compound; case; functional; remark; result
SiHCl3 adsorption complex on an isolated two-dimensional WS2 single layer; coverage 0.72 per nm², intact; HSE06-D3//r2SCAN+rVV10; not checked against measurements; adsorption energy (negative if bound) -0.62 eV
PH3 adsorbed on Cu(100), with half a layer of Cl in fourfold hollows (c(2×2)); coverage 0.99 per nm², intact; vdW-DF2; not checked against measurements; adsorption energy (negative if bound) -0.19 eV
Hhfac adsorbed on Al/Cu-terminated θ-CuAl2(101); Hhfac: hexafluoroacetylacetone (enol); RPBE//rev-vdW-DF2; the same calculation in rev-vdW-DF2 missed its lab check; "adsorption energy (negative if bound) -0.43 eV; formation energy (against H2O(g), CH4(g), HF(g) and H2(g)) 10.90 eV"
InMe3 adsorbed on GaN(0001), with three Cl for every four top Ga atoms; coverage 0.95 per nm², intact; RPBE-D3//r2SCAN+rVV10; "not checked against measurements; partly dissociated, with a bond stretched by over 18%; the slab has an unscreened polarization field; a bond of the surface opens"; adsorption energy (negative if bound) -0.93 eV
Al(N(CH3)2)2(CH3) adsorbed on Al-terminated Al3Ti(110) precovered with 8.6 C per nm²; 1.4 nm² cell; optB88-vdW//rev-vdW-DF2; "the same calculation in rev-vdW-DF2 missed its lab check on clean surfaces; the surface itself rearranges; the layer rearranges into a lower form than its reference; the layer has a lower arrangement that the search missed; may include a further rebuilding of the surface"; "adsorption energy (negative if bound) -4.63 eV; change in adsorption energy from the clean surface (positive if weaker) -1.99 eV"
CO adsorbed on α-cristobalite SiO2(101) with 4.9 Si-H per nm²; coverage 0.61 per nm², intact; HSE06-D3//r2SCAN+rVV10; not checked against measurements; adsorption energy (negative if bound) -0.16 eV
RuCl2(CO)3 adsorbed on Ru(0001) with an Zn precoverage of 15.7 nm⁻²; 1.02 nm² cell; optB88-vdW//rev-vdW-DF2; "the same calculation in rev-vdW-DF2 missed its lab check on clean surfaces; it may split as it lands"; adsorption energy (negative if bound) -2.31 eV
H2O adsorbed on Al/Ru-terminated RuAl(110); -; optB88-vdW//rev-vdW-DF2; the same calculation in rev-vdW-DF2 missed its lab check; adsorption energy (negative if bound) -0.53 eV
H2 on the Rh(111) surface at a hexafluoroacetylacetonate precoverage of 1.9 nm⁻²; 1.57 nm² cell, hfac: hexafluoroacetylacetonate; optB88-vdW//rev-vdW-DF2; the same calculation in rev-vdW-DF2 missed its lab check on clean surfaces; adsorption energy (negative if bound) -0.37 eV
adsorbed O2 on clean GaP(110); coverage 0.80 per nm², intact; r2SCAN+rVV10; "this method missed its lab check; at best metastable, as a reacted form is lower in r2SCAN+rVV10"; adsorption energy (negative if bound) -0.80 eV
atomic I on Si-terminated tetragonal MoSi2(112) with 4.0 PF3 per nm² preadsorbed; 1.24 nm² cell; rev-vdW-DF2; "this method missed its lab check on clean surfaces; the layer rearranges into a lower form than its reference; an adsorbed state may be short-lived; the layer has a lower arrangement that the search missed; the search may have missed a lower arrangement of the layer"; adsorption energy (negative if bound) -2.78 eV
AlH(CH3)2 adsorbed on a NiAl(110) surface terminated by aluminum and nickel and already carrying 3.7 cyclopentadienyl ligands per square nanometer; 1.64 nm² cell; r2SCAN+rVV10//rev-vdW-DF2; "the same calculation in rev-vdW-DF2 missed its lab check on clean surfaces; the layer rearranges into a higher form than its reference, and a lower one may exist"; adsorption energy (negative if bound) -1.49 eV